Computed values

Crystal; Space group; System; Functional; Remark; Result
rhombohedral GaAlO3; R3c; -1.2% biaxial strain in the (0001) plane; PBEsol; -; "elastic strain energy 4.583 meV/atom; avg. in-plane stress (+ = tension) -6.455 GPa"
hexagonal copper monoselenide; -; -1.5% biaxial strain in the (0001) plane; MACE-MPA-0 (machine-learned potential); -; "elastic strain energy 4.787 meV/atom; avg. in-plane stress (+ = tension) -2.550 GPa"
orthorhombic cobalt monoboride; Pnma; -2.4% uniaxial strain along [100]; SevenNet-l3i5 (machine-learned potential); -; "elastic strain energy 3.290 meV/atom; σ_uniaxial (tensile > 0) -5.690 GPa"
NaMgBO3; C2/c; +1% uniaxial strain along [100], other dimensions held; CHGNet 0.3.0 (machine-learned potential); -; "elastic strain energy 0.635 meV/atom; σ_uniaxial (tensile > 0) 1.909 GPa"
orthorhombic TiTa2NbAl12; Pmmm; +2.25% shear strain between [010] and [001]; PET-MAD-S 1.6 (machine-learned potential); -; "elastic strain energy 2.597 meV/atom; shearing stress 2.368 GPa"
anatase titania; I41/amd; -3% biaxial strain in the (001) plane; CHGNet 0.3.0+D3(BJ) (machine-learned potential); -; "elastic strain energy 15.31 meV/atom; avg. in-plane stress (+ = tension) -6.878 GPa"
rhombohedral MgScGaO4; R3m; +1% uniaxial strain along [0001]; PBEsol; -; "elastic strain energy 0.530 meV/atom; σ_uniaxial (tensile > 0) 1.706 GPa"
Mg2ZrTiS6; R3; -2% uniaxial strain along [11-20]; PET-OMAD-S (machine-learned potential); -; "elastic strain energy 2.055 meV/atom; σ_uniaxial (tensile > 0) -1.685 GPa"
Co2PtNiSi4; Pm; -1.5% biaxial strain in the (001) plane, other dimensions held; GFN1-xTB (tight binding); doubtful: it relaxed to a cell whose proportions differ from the given one's by over 8%; "elastic strain energy 5.476 meV/atom; avg. in-plane stress (+ = tension) -5.032 GPa"
tetragonal anhydrous lithium hydroxide; P4/nmm; +2% biaxial strain in the (001) plane; PET-OMat-S+D3(BJ) (machine-learned potential); -; "elastic strain energy 1.706 meV/atom; avg. in-plane stress (+ = tension) 1.423 GPa"
Ga2AlAs3; P3m1; +1.6% biaxial strain in the (0001) plane; PBE; -; "elastic strain energy 4.950 meV/atom; avg. in-plane stress (+ = tension) 2.174 GPa"
monoclinic Hf5Nb3N8; P2/m; -0.5% uniaxial strain along [100]; PET-OMAD-S (machine-learned potential); -; "elastic strain energy 0.271 meV/atom; σ_uniaxial (tensile > 0) -1.569 GPa"
rhombohedral TiTa2NbCo8; R3m; -0.8% uniaxial strain along [0001]; MACE-MPA-0 (machine-learned potential); -; "elastic strain energy 0.563 meV/atom; σ_uniaxial (tensile > 0) -1.787 GPa"
tetragonal Ta2MoC3; I4/mmm; -2% uniaxial strain along [100]; PET-OMat-S (machine-learned potential); -; "elastic strain energy 6.579 meV/atom; σ_uniaxial (tensile > 0) -9.777 GPa"
Fe2Co2N; P4/mmm; -0.8% biaxial strain in the (001) plane; MACE-MPA-0 (machine-learned potential); -; "elastic strain energy 1.305 meV/atom; avg. in-plane stress (+ = tension) -2.523 GPa"
Mg2SnBr6; -; nanosheet, +1.6% biaxial strain in its plane; PET-OMat-S (machine-learned potential); -; "elastic strain energy 2.482 meV/atom; mean in-plane stress (σxx + σyy)/2 (negative in compression) 0.506 N/m"